Simulation summary

According to r²SCAN, a Ga atom (with a share of the trapped electrons; neighbours O at 1.86, 1.94 and 1.95 Å; nearest metal Ga at 2.53 Å; 1.42 Å from the defect) at an O vacancy with one H 2.6 Å away (charge -1; as H on metal; the missing O was bonded to 3 Ga; the metals nearest to the vacant site are Ga at 1.4 Å, Ga at 1.6 Å, Ga at 2.2 Å, Ga at 3.4 Å and Zn at 3.4 Å) in amorphous Ga-Zn oxide (Ga:Zn = 2:1) (remark: a learned potential made the glass; metals trap two of the electrons) has a defect-induced increase in the s-electron population of the atom's sphere of 0.10.
At the r²SCAN level, a Ga atom (with a share of the trapped electrons; neighbours O at 1.88, 1.92 and 1.94 Å; nearest metal Ga at 2.56 Å; 1.84 Å from the defect) at an O vacancy holding one H (charge -1; as H on metal; the missing O was bonded to 3 Ga and 1 Zn; nearest metals Ga at 1.5 Å, Ga at 1.8 Å, Zn at 2.2 Å, Ga at 2.4 Å and Zn at 3.4 Å) in amorphous In-Ga-Zn oxide (In:Ga:Zn = 1:4:1) (remark: a learned potential made the glass; it may ionize in a larger cell; metals trap two of the electrons, and in HSE06 such forms are almost never as stable as charge +1) shows a defect-induced increase in the s-electron population of the atom's sphere of 0.11.
At the r²SCAN level, an In atom (with a share of the trapped electrons; neighbours O at 2.06, 2.21, 2.25 and 2.29 Å; nearest metal In at 2.87 Å; 1.88 Å from the defect) at an O vacancy (charge 0; the missing O was bonded to 3 In and 1 Zn; nearest metals In at 1.9 Å, In at 2.2 Å, Zn at 2.5 Å, In at 2.6 Å and Ga at 3.2 Å) in amorphous In-Ga-Zn oxide (In:Ga:Zn = 4:1:1) (remark: a learned potential made the glass) shows a defect-induced increase in the s-electron population of the atom's sphere of 0.13.
At the r²SCAN level, an In atom (with a share of the trapped electrons; neighbours O at 2.06, 2.24 and 2.30 Å; nearest metal In at 2.91 Å; 1.34 Å from the defect) at an O vacancy (charge 0; the missing O was bonded to 2 In and 1 Ga; nearest metals In at 1.3 Å, In at 1.8 Å, Ga at 2.9 Å, Zn at 3.3 Å and Zn at 3.5 Å) in non-crystalline In–Ga–Zn oxide with [In]:[Ga]:[Zn] = 1:3:2 (remark: a learned potential made the glass) shows a defect-induced increase in the s-electron population of the atom's sphere of 0.17.
At the r²SCAN level, a Ga atom (with a share of the trapped electrons; neighbours O at 1.88, 1.90 and 2.01 Å; nearest metal Ga at 2.64 Å; 1.57 Å from the defect) at an O vacancy (charge 0; the missing O was bonded to 1 In and 2 Ga; nearest metals Ga at 1.6 Å, Ga at 1.6 Å, In at 2.3 Å, Ga at 3.5 Å and Ga at 3.8 Å) in non-crystalline In–Ga–Zn oxide with [In]:[Ga]:[Zn] = 2:3:1 (remark: a learned potential made the glass) shows a defect-induced increase in the s-electron population of the atom's sphere of 0.09.
According to r²SCAN, an In atom (with a share of the trapped electrons; neighbours O at 2.18, 2.22 and 2.24 Å; H at 2.45 Å; nearest metal Zn at 2.98 Å; 1.72 Å from the defect) at an O vacancy holding one H (charge -1; as H on metal; the missing O was bonded to 2 In and 1 Zn; nearest metals In at 1.7 Å, Zn at 1.8 Å, In at 2.6 Å, Zn at 2.8 Å and In at 3.0 Å) in amorphous indium-zinc oxide (1:5 In:Zn) (remark: a learned potential made the glass; it may ionize in a larger cell; metals trap two of the electrons, and in HSE06 such forms are almost never as stable as charge +1) has a defect-induced increase in the s-electron population of the atom's sphere of 0.18.
At the r²SCAN level, a Zn atom (with a share of the trapped electrons; neighbours O at 1.98, 2.01 and 2.09 Å; nearest metal Ga at 2.46 Å; 1.54 Å from the defect) at an O vacancy (charge 0; the missing O was bonded to 1 Ga and 2 Zn; nearest metals Ga at 1.5 Å, Zn at 1.5 Å, Zn at 1.9 Å, Ga at 3.0 Å and Zn at 3.3 Å) in amorphous gallium-zinc oxide (1:2 Ga:Zn) (remark: a learned potential made the glass) shows a defect-induced increase in the s-electron population of the atom's sphere of 0.05.
At the r²SCAN level, an In atom (with a share of the trapped electrons; neighbours O at 2.10, 2.15, 2.32 and 2.49 Å; nearest metal Zn at 2.54 Å; 1.97 Å from the defect) at an O vacancy with one H 2.2 Å away (charge -1; as H on metal; the missing O was bonded to 2 In and 1 Zn; the metals nearest to the vacant site are Zn at 1.7 Å, In at 2.0 Å, In at 2.4 Å, Zn at 2.9 Å and Ga at 3.5 Å) in non-crystalline In–Ga–Zn oxide with [In]:[Ga]:[Zn] = 2:1:2 (remark: a learned potential made the glass; metals trap two of the electrons, and in HSE06 such forms are almost never as stable as charge +1) shows a defect-induced increase in the s-electron population of the atom's sphere of 0.21.
According to r²SCAN, a Ga atom (with a share of the trapped electrons; neighbours O at 1.89, 2.00 and 2.04 Å; nearest metal Ga at 2.83 Å; 1.51 Å from the defect) at an O vacancy (charge 0; the missing O was bonded to 4 Ga; nearest metals Ga at 1.5 Å, Ga at 2.0 Å, Ga at 2.3 Å, Ga at 2.4 Å and Ga at 3.3 Å) in amorphous indium-gallium oxide (1:5 In:Ga) (remark: a learned potential made the glass) has a defect-induced increase in the s-electron population of the atom's sphere of 0.18.
At the r²SCAN level, an In atom (with a share of the trapped electrons; neighbours O at 2.08, 2.11, 2.13 and 2.28 Å; nearest metal In at 2.94 Å; 1.83 Å from the defect) at an O vacancy (charge 0; the missing O was bonded to 3 In; nearest metals In at 1.6 Å, In at 1.8 Å, In at 2.3 Å, Ga at 3.6 Å and In at 3.8 Å) in amorphous indium-gallium oxide (3:1 In:Ga) (remark: a learned potential made the glass) shows a defect-induced increase in the s-electron population of the atom's sphere of 0.07.
At the r²SCAN level, an In atom (with a share of the trapped electrons; neighbours O at 2.14, 2.18, 2.26 and 2.28 Å; nearest metal In at 2.90 Å; 1.95 Å from the defect) at an O vacancy (charge 0; the missing O was bonded to 4 In; nearest metals In at 1.9 Å, In at 1.9 Å, In at 2.3 Å, In at 2.4 Å and In at 3.8 Å) in amorphous indium-zinc oxide (5:1 In:Zn) (remark: a learned potential made the glass; it may ionize in a larger cell) shows a defect-induced increase in the s-electron population of the atom's sphere of 0.10.
According to r²SCAN, a Zn atom (with a share of the trapped electrons; neighbours O at 1.98, 2.03 and 2.08 Å; nearest metal Zn at 2.49 Å; 2.49 Å from the defect) at interstitial H (charge -1; as a hydroxyl; nearest metals Zn at 2.2 Å, Zn at 2.4 Å, Zn at 2.5 Å, Zn at 2.5 Å and Zn at 2.6 Å) in amorphous In-Zn oxide (In:Zn = 1:3) (remark: a learned potential made the glass; it may ionize in a larger cell; metals trap two of the electrons, and in HSE06 such forms are almost never as stable as charge +1) has a defect-induced increase in the s-electron population of the atom's sphere of 0.08.
At the r²SCAN level, a Ga atom (with a share of the trapped electrons; neighbours O at 1.86, 1.89 and 1.90 Å; nearest metal Ga at 2.35 Å; 1.77 Å from the defect) at an O vacancy holding one H (charge -1; as H on metal; the missing O was bonded to 3 Ga; nearest metals Ga at 1.8 Å, Ga at 1.8 Å, Ga at 1.9 Å, Zn at 3.6 Å and Ga at 3.6 Å) in amorphous Ga-Zn oxide (Ga:Zn = 5:1) (remark: a learned potential made the glass; metals trap two of the electrons) shows a defect-induced increase in the s-electron population of the atom's sphere of 0.12.
According to r²SCAN, an In atom (with a share of the trapped electrons; neighbours O at 2.12, 2.24, 2.25, 2.34 and 2.36 Å; nearest metal In at 2.87 Å; 3.97 Å from the defect) at interstitial H (charge -1; as a hydroxyl; nearest metals Ga at 2.3 Å, Zn at 2.6 Å, In at 2.7 Å, Ga at 2.7 Å and Ga at 3.0 Å) in amorphous In-Ga-Zn oxide (In:Ga:Zn = 3:2:1) (remark: a learned potential made the glass; it may ionize in a larger cell; metals trap two of the electrons, and in HSE06 such forms are almost never as stable as charge +1) has a defect-induced increase in the s-electron population of the atom's sphere of 0.11.
According to r²SCAN, an In atom (with a share of the trapped electrons; neighbours O at 2.06, 2.14 and 2.17 Å; nearest metal In at 2.84 Å; 1.57 Å from the defect) at an O vacancy with one H 4.2 Å away (charge -1; as H on metal; the missing O was bonded to 2 In and 1 Zn; the metals nearest to the vacant site are In at 1.6 Å, In at 1.8 Å, Zn at 2.2 Å, Zn at 2.6 Å and In at 3.4 Å) in amorphous InGaZnO4 with a low mass density of 5.24 g cm⁻³ (remark: a learned potential made the glass; metals trap two of the electrons, and in HSE06 such forms are almost never as stable as charge +1) has a defect-induced increase in the s-electron population of the atom's sphere of 0.14.
According to r²SCAN, a Zn atom (with a share of the trapped electrons; neighbours O at 1.96, 1.99 and 2.02 Å; nearest metal Zn at 2.49 Å; 4.01 Å from the defect) at interstitial H (charge -1; as a hydroxyl; nearest metals Zn at 2.5 Å, Zn at 2.6 Å, Zn at 2.6 Å, In at 2.7 Å and In at 2.7 Å) in amorphous indium-zinc oxide (1:2 In:Zn) (remark: a learned potential made the glass; it may ionize in a larger cell; metals trap two of the electrons, and in HSE06 such forms are almost never as stable as charge +1; includes a lasting rearrangement of the glass) has a defect-induced increase in the s-electron population of the atom's sphere of 0.07.
At the r²SCAN level, an In atom (with a share of the trapped electrons; neighbours O at 2.15, 2.22, 2.23 and 2.55 Å; nearest metal In at 3.05 Å; 1.82 Å from the defect) at an O vacancy with one H 4.3 Å away (charge -1; as H on metal; the missing O was bonded to 2 In and 1 Ga; the metals nearest to the vacant site are In at 1.8 Å, In at 2.0 Å, In at 2.2 Å, In at 2.3 Å and In at 3.8 Å) in amorphous In-Ga oxide (In:Ga = 2:1) (remark: a learned potential made the glass; it may ionize in a larger cell; metals trap two of the electrons, and in HSE06 such forms are almost never as stable as charge +1) shows a defect-induced increase in the s-electron population of the atom's sphere of 0.16.